Crystal  Space group  Theory  Remark  Net moment [μB per atom]
K$_2$OsO$_2$Cl$_4$  I4/mmm, no. 139  PBE  -  0.00
Ac2ThN2H4  I-4m2  r²SCANh  -  0.00
Sr$_3$Ga$_2$As$_4$  C2/c, no. 15  r²SCAN+rVV10  -  0.00
RbGeClF$_2$  P2$_1$/m, no. 11  r²SCAN+rVV10  -  0.00
CsCd4Sb3  P4/mmm  r²SCAN+rVV10  -  0.00
Nb$_3$SBr$_7$  P3m1, no. 156  r²SCAN+rVV10  -  0.00
RbLuMgF$_6$  F$\bar{4}$3m, no. 216  r²SCAN+rVV10  -  0.00
RbCrO$_2$  I$\bar{4}$2d, no. 122  r²SCAN+U  -  0.75
KNa$_3$WO$_5$  C2/m, no. 12  PBE  -  0.00
La$_2$VO$_5$  I4mm, no. 107  r²SCAN  -  0.00
FeTiO(PO4)  C2/c  r²SCAN+U  -  0.00
InBr$_2$  I4$_1$/a, no. 88  r²SCAN  -  0.00
Pd$_2$Sb  P$\bar{6}$2m, no. 189  r²SCAN  -  0.00
Cs$_2$FeCl$_4$  I4/mmm, no. 139  r²SCAN+U+rVV10  -  0.00
Ac$_2$NiMnO$_6$  R$\bar{3}$, no. 148  r²SCAN+U  -  0.50
CoF$_3$  I4/mcm, no. 140  r²SCAN+U  -  0.00
CsLiCdSe$_2$  I$\bar{4}$m2, no. 119  r²SCAN  -  0.00
Cu2Mn3O8  C2/m  r²SCAN+rVV10  -  0.00
SrCrMoO$_7$  C2/m, no. 12  r²SCAN  -  0.00
BaPa$_2$O$_6$  P$\bar{3}$m1, no. 164  r²SCAN  -  0.00
RbAuBr4  P21/c  HSE06+D3  -  0.00
Mn$_2$FeF$_6$  C2/m, no. 12  r²SCAN+U  -  0.67
NiMn$_4$Fe$_3$O$_8$  R$\bar{3}$, no. 148  PBE+U  -  0.00
ScPa3S4  Pm-3m  r²SCAN  the magnetic order is undecided  0.19
spinel Ni$_2$GeO$_4$  -  r²SCAN  -  0.00
NaMgPO4  P21/c  r²SCAN  -  0.00
BaIr$_2$As$_2$  I4/mmm, no. 139  PBE  -  0.00
NaMnSnO$_4$  Pnma, no. 62  r²SCAN+U+rVV10  -  0.00
PbHgTe$_2$  Pnma, no. 62  r²SCAN+rVV10  -  0.00
Ta$_8$V$_2$W$_2$O$_7$  Cmmm, no. 65  PBE  -  0.00
Ba$_2$LaUO$_6$  P2$_1$/c, no. 14  r²SCAN  the magnetic order is undecided  0.10
KCuZnTe$_2$  I$\bar{4}$m2, no. 119  r²SCAN  -  0.00